CrAl [I41/amd, No. 141] | TASK | net magnetic moment μ: 1.6 μB/atom
GeSi7 [R-3m], +2.4% biaxial strain in the (0001) plane | DFT-LDA | density of states within about 0.2 eV of the Fermi energy: 0.457 states/eV per atom | E_strain: 12.42 meV/atom | mean in-plane stress (negative in compression): 3.635 GPa
Mg3In2Ge3 [Immm, No. 71] | rSCAN (remark: doubtful: it includes the strain energy of another functional's geometry) | enthalpy of formation: 0.0 eV atom⁻¹
LaGe2BiO6 [R-3, No. 148], on the lattice of LaSn2BiO6 | DFT (r2SCAN) | theoretical direct gap E_g,dir: 1.724 eV
CaLa2GeO6 [R-3] | MACE-MPA-0 (machine-learned potential) | minimum optical phonon frequency ω_min at the Γ point (imaginary modes negative): 98.94 cm⁻¹
AuCuO [P21/m, No. 11] | DFT (r2SCAN) | electron effective mass: 1.50 m_0
Pb7S2Se2Te3 [C2/m, No. 12] | DFT (r2SCAN) | a-axis lattice constant: 19.46 angstrom | cell length b: 4.423 angstrom | length of lattice vector c: 10.83 angstrom | density ρ: 7.887 g/cm3 | average nearest-neighbor distance: 3.056 angstrom | angle β between the conventional lattice vectors a and c: 111.8 degrees
FeRh2Ge [Fm-3m, No. 225], on the lattice of FeCo2Ge | DFT-LDA | density of states within about 0.2 eV of the Fermi energy: 1.203 states/eV per atom | average band velocity magnitude at E_F: 2.001 10⁵ m/s | DOS spin polarization near E_F: -81.88 % | highest spin moment of any atom: 2.449 μB